{"formula": "C16N8H48Br3Cl", "sg": "P1", "xc": "LDA", "remark": "doubtful: it includes the strain energy of another functional's geometry", "ΔE_mix vs. P21/c C4N2H12Br and P21/c C4N2H12Cl [meV/atom]": 0.424}